Computed values

tetragonal ZrO2 (P42/nmc), Pd at an interstitial site (Pd_i)
functional: r2SCAN with HSE06 band edges
remark: a lower state may be missing; less sure for a partly filled d or f shell; an unsure finite-size correction; the host's gap may be too narrow
transition level above valence band (+4/+2): 2.11 eV
transition level below conduction band (+4/+2): 3.60 eV

bare (010) surface of NiSi (space group Pnma, b < a and b < c), C atom (in C4F6, which has no bond to the surface; bonded to F and 2 C; one of 2 alike) of reacted octafluorocyclobutane (split into C4F6 (with no bond to the surface) and 2 × F (on Si)), coverage 0.89 × 10¹⁴ cm⁻²
functional: RPBE ΔSCF on r2SCAN+rVV10 geometries
remark: not checked against measurements; the thin slab distorts; the surface is metastable, as it has a lower form; other products may be lower; a charge-transfer final state, so the main line may lie higher
core-level C 1s binding-energy shift (relative to C bonded to 2 F and 2 C in gaseous C4F8, after adding the adsorbate-free surface's work function): -4.88 eV

Si3Ge (P-4m2) with N on 4.17% of the Si sites (1.5×10²¹ cm⁻³), ordered alloy, periodic array of neutral dopants, site beside 4 Si, at the undoped r2SCAN lattice, site symmetry m, no spin-orbit coupling
functional: LAK on r2SCAN geometries
remark: not checked against measurements; another form is close in energy, and other methods may prefer it; one dopant per cell can't show mixed charge states
number of free carriers per dopant in the host's bands: 0.00

ε-ZrH2 (I4/mmm)
functional: RPBE + Boltzmann transport with electron-phonon scattering
remark: the same calculation in r2SCAN missed its lab check
phonon-limited resistivity at 295 K (along a): 15.9 μΩ cm
phonon-limited resistivity at 295 K (along c): 15.1 μΩ cm
phonon-limited resistivity at 295 K (from the conductivity's mean over directions): 15.6 μΩ cm
electron mean free path at 295 K, as ρλ over the phonon-limited resistivity: 12.5 nm

orthorhombic HfO2(100) slab supported on non-crystalline SiO2, Hf atom (bonded to 7 O at 2.04 to 2.23 Å; 6.3 Å into the orthorhombic HfO2 from the interface) in a stack
functional: HSE06
remark: one small model of the interface
intrinsic-atomic-orbital (IAO) charge of Hf (ground state): 1.55 e

orthorhombic RhSi (Pnma), (111) face, outer planes as cut: Rh/Rh/Si/Rh at depths of 0.0/0.2/1.1/1.2 Å, axes: 5.6 × 3.1 × 6.4 Å
functional: r2SCAN+rVV10//rev-vdW-DF2
remark: not checked against measurements
surface energy (at mid-range chemical potentials): 2.40 J/m²

orthorhombic Rb3Au7 (Cmmm), DFT-r2SCAN optimised structure, a0 < c0 < b0
functional: LAK
product ρλ of resistivity and mean free path (constant mean free path, along a): 62.4 ×10⁻¹⁶ Ω m²
product ρλ of resistivity and mean free path (constant mean free path, along b): 53.5 ×10⁻¹⁶ Ω m²
product ρλ of resistivity and mean free path (constant mean free path, along c): 19.9 ×10⁻¹⁶ Ω m²
product ρλ of resistivity and mean free path (constant mean free path, from the conductivity's mean over directions): 35.3 ×10⁻¹⁶ Ω m²

layered hexagonal AlN alloyed with Sc (25% of the cation sublattice), flat layers imposed, Al36Sc12N48 SQS supercell, one configuration, coherent with wurtzite (0001) at +1% biaxial strain
functional: LDA
remark: not checked against measurements
lattice constant a: 3.235 Å
lattice constant c: 4.354 Å

hexagonal Re (P63/mmc), solute Al atoms
functional: r2SCAN
remark: this method missed its lab check on differences between solutes
equilibrium activation energy of diffusion by vacancies, from its most stable site: 4.79 eV

freestanding (-111)-oriented monoclinic Hf0.5Zr0.5O2 (P21/c) thin film with a thickness of 2 cation layers, 4 H2O adsorbed on each side of the slab per 44 Å² cell, alternating Hf and Zr cation planes
functional: one-shot HSE06 on r2SCAN+rVV10 orbitals and geometries
remark: not checked against measurements; some molecules are loosely bound and turn easily; sensitive to the arrangement of H
change in ionisation energy from the bare film (from the bulk band edge, mean of both faces): -1.57 eV

gas-phase reaction Sc(N(CH3)2)3 → Sc(N(CH3)2)2 + N(CH3)2
functional: a collision-limit estimate on ωB97M-V//PBE0-D3(BJ) with Lindemann falloff
remark: not checked against measurements
log10 of an upper bound on the rate constant in s⁻¹ (300 °C, in 100 Pa of N2): -13.4

Ir atom inserted into amorphous Hf41Si11N48, seeded in the largest open-volume sites and relaxed, site-averaged
functional: RPBE on r2SCAN geometries
remark: the same calculation in r2SCAN missed its lab check; a learned potential made the glass; single hops understate the barrier to diffusion
barrier of the easiest single hop: 1.79 eV
solution energy at the easiest hop's saddle (against bulk Ir): 1.31 eV

Si2Cl6 adsorbed on bare CoSi2(111), ending in a Si-Co-Si trilayer, coverage 0.91 per nm², reacted: split into Si2Cl5 (on Co) and Cl (on Co and Si), 1 Si-Cl bond opened
functional: rev-vdW-DF2
remark: not checked against measurements; other products may be lower
reactive adsorption energy from the gas (negative if exothermic): -1.41 eV

diamond-cubic Ge (Fd-3m), P interstitial migration, path: the lowest for long-range travel, charge +1
functional: PBEsol
remark: a rival form or path lies close; the same calculation in r2SCAN missed its lab check
lowest principal value of the saddle's elastic dipole less the ground state's orientation average (positive if it expands the crystal): -9.5 eV
middle principal value of the saddle's elastic dipole less the ground state's orientation average (positive if it expands the crystal): 1.2 eV
highest principal value of the saddle's elastic dipole less the ground state's orientation average (positive if it expands the crystal): 4.9 eV

O(ads) on Ru(10-15) with 1.8 C5H4Et(ads) per nm² already present, slab area 1.69 × 10⁻¹⁴ cm² per cell
functional: r2SCAN+rVV10//rev-vdW-DF2
remark: the same calculation in rev-vdW-DF2 missed its lab check on clean surfaces; the clean surface's cell may differ in width
change in adsorption energy from the clean surface (positive if weaker): -0.21 eV

InGaZnO4 with an amorphous structure, O atom (bonded to 4 Zn; 3.64 Å from the defect) at interstitial H (charge -1; as H on metal; nearest metals Zn at 1.8 Å, In at 1.8 Å, In at 2.6 Å, In at 3.2 Å and Ga at 3.3 Å)
functional: LAK on r2SCAN geometries
remark: such values missed their lab check; a learned potential made the glass; usually not the lowest form at this charge; includes a lasting rearrangement of the glass
quadrupole coupling C_Q of ¹⁷O: 2.84 MHz